First-principles data

crystal, symmetry, functional, G_H [GPa], VRH Young's modulus [GPa], elastic stiffness c11 [GPa], elastic stiffness c12 [GPa], elastic stiffness c13 [GPa], elastic stiffness c33 [GPa]
Cd4HgSTe4, R3m, Stillinger-Weber (force field), 21.03, 54.71, 76.08, 31.89, 29.19, 79.78